DFT results

compound  space group  method  average discharge voltage to a 0.05 V cutoff vs. Li metal [V]  capacity for lithium uptake on discharge to 0.05 V [mAh/g]  relative volume change upon reaction with lithium down to 0.05 V [%]
Ta2O3  R-3  r²SCAN+rVV10  0.79  392  60